Simulation summary

## CF2 on Ru(0001)-(1×1)-H with H in fcc hollow sites, coverage 0.99 per nm², intact
r²SCAN+rVV10 results
remark: at best metastable, as a reacted form is lower in r2SCAN+rVV10; a bond of the surface opens
sum of the net atomic Bader charges over the adsorbate: -0.40 e
adsorption-induced work function change: 0.15 eV

## CH2C(CH2)N adsorbed on Al-terminated θ-CuAl2(001)
rev-vdW-DF2 results
remark: the surface itself rearranges
Bader net charge Q_ads: -2.35 e
ΔWF on adsorption, 1.46 nm² per adsorbate: -0.13 eV
upper end of the adsorbate's harmonic vibrational spectrum: 3064 cm-1

## Mo(HN(CH3)2)(N(CH3)2)(NH2) adsorbed on Mo/N-terminated β-Mo2N(001)
rev-vdW-DF2 results
Bader net charge Q_ads: -0.24 e
ΔWF on adsorption, 1.08 nm² per adsorbate: -1.50 eV
upper end of the adsorbate's harmonic vibrational spectrum: 3385 cm-1

## hexafluorobutadiene adsorbed on hydroxylated rutile SnO2(110), with 4.7 terminal OH and 4.7 bridging OH per nm², coverage 0.78 per nm², intact
r²SCAN+rVV10 results
remark: electrons probably enter the slab's conduction band, so it's sensitive to the cell and method; a lower structure may have been missed; a bond of the surface opens
sum of the net atomic Bader charges over the adsorbate: 1.02 e
change in vacuum level on adsorption: -0.99 eV

## O2 adsorbed on Cl-precovered Rh(111) with 6.0 Cl atoms per nm², 1.01 nm² cell
rev-vdW-DF2 results
Bader net charge Q_ads: -0.60 e
work function change upon adsorption, ΔΦ: 0.33 eV
upper end of the adsorbate's harmonic vibrational spectrum: 820 cm-1

## BBB(ads) on PtSi(011) (b < a < c setting) with outermost Si layer
rev-vdW-DF2 results
Bader net charge Q_ads: -1.23 e
ΔWF on adsorption, 1.58 nm² per adsorbate: -0.05 eV
upper end of the adsorbate's harmonic vibrational spectrum: 1396 cm-1

## CHCCHC_ads on copper (111)
rev-vdW-DF2 results
Bader net charge Q_ads: -0.98 e
ΔWF on adsorption, 0.9 nm² per adsorbate: -0.49 eV
upper end of the adsorbate's harmonic vibrational spectrum: 3013 cm-1

## HfCp2Cl2 adsorbed on TiN(111), with a full layer of NH in the places of the next N, coverage 1.08 per nm², intact
r²SCAN+rVV10 results
remark: an idealized termination
sum of the net atomic Bader charges over the adsorbate: -0.01 e
adsorption-induced work function change: 0.52 eV